{"compound": "HfZrCN", "space_group": "P2/m", "system": "-0.5% uniaxial strain along [001]", "method": "MACE-MPA-0 (machine-learned potential)", "volume per atom [Å³ per atom]": 12.2}